DFT results

* HfNb2 in I4/mmm: r²SCAN formation enthalpy 0.04 eV atom⁻¹
* NaInSe2 in I-42d: r²SCAN+rVV10 orientation-averaged dn/dp 38.34 10⁻³ per GPa, max. AOFM for longitudinal acoustic waves 40.12 10⁻¹⁵ s³/kg, largest Brillouin scattering figure of merit n⁷p²/ρv 438.1 10⁻⁹ m² s/kg
* CsBaIrH6 in F-43m: r²SCAN magnetic moment per atom 0.00 μ_B/atom
* LaAu4 in I4/mmm: r²SCAN+rVV10 formation enthalpy -0.61 eV atom⁻¹
* Ba2CrO4F2 in C2: r²SCAN+rVV10 cell volume per atom 17.9 Å³/atom
* hexagonal Li2O2 in P6_3/mmc: HSE formation enthalpy -1.43 eV atom⁻¹ [lab value: formation enthalpy -151.9 kcal/mol (298 K)]
* ZrOS in Pnma: r²SCAN+rVV10 magnetic moment per atom 0.00 μ_B/atom
* NaCaIn2Se4 in I-4m2: r²SCAN+rVV10, for the best-conducting or the mean polarisation first plasmon energy Ep (best-conducting or mean polarisation) 1.17 eV
* BaRe2O8 in I-4: r²SCAN (remark: without LO-TO splitting) ω_max(Γ) 1005 1/cm
* K2HfS2F2 in C2/m, start: r²SCAN: G0W0 from r²SCAN minimum direct G0W0 band gap (r2SCAN starting point) 3.97 eV, G₀W₀/r²SCAN gap difference Eg(direct) − Eg(fundamental) 0.08 eV
* NaYP2O7 in P2_1: r²SCAN formation enthalpy -2.87 eV atom⁻¹
* Hg2SbF6 in C2/m: r²SCAN+D4 cell volume per atom 17.6 Å³/atom
* LiSb3O4Cl2 in Amm2: HSE computed minimum vertical gap between the valence and conduction bands 3.52 eV, computed band gap with SOC 2.86 eV
* Rb2CuGaF6 in Fm-3m: HSE computed bandgap 3.01 eV
* RuOsGe3 in Pnc2: r²SCAN+rVV10 theoretical density 11.15 g/cm³, energy relative to competing phases -7 meV per atom, cohesion energy 5.71 eV atom⁻¹
* LaAc4 in P6_3/mmc: r²SCAN+rVV10 cell volume per atom 43.0 Å³/atom
* Rb2Hg3Sn2F12 in C2/m: r²SCAN+rVV10 formation enthalpy -2.45 eV atom⁻¹
* Ba3Ga2Ge4O14 in P321: r²SCAN, for one domain at 0 K absolute c-axis piezoelectric strain coefficient d33 0.0 pC/N
* Ba2CuSe in Cmcm: r²SCAN theoretical density 4.82 g/cm³, energy relative to competing phases 70 meV per atom, cohesion energy 3.77 eV atom⁻¹, total DOS at the Fermi energy 0.65 per eV per atom
* ZnWN2 in P63/mmc: HSE cell volume per atom 11.4 Å³/atom
* Ti2Cu2In in P4/mbm, wavelength: 300, thickness: 10: r²SCAN, from the optical spectrum plasma frequency ωp of the free electrons 2.24 eV
* Ba3Ca2Au2Te2 in R-3m: GGA-PBEsol computed bandgap 0.00 eV
* NaSrSn2P2 in P4mm: r²SCAN+rVV10 width of the spectral range with hyperbolic behavior 0.29 eV, CIELAB chroma C*ab 5, lightness index L* 69, redness (a*) -2, b* component in CIE L*a*b* color space 4, smallest principal plasma frequency ħω_p 1.67 eV
* BaRh in R-3m: r²SCAN maximum magnetic moment on an individual atom 0.50 μB, magnetic polarization J 0.11 T, magnitude of the spin polarization at the Fermi level 63 %, FM stabilisation energy against the most favourable competing order 25 meV per magnetic atom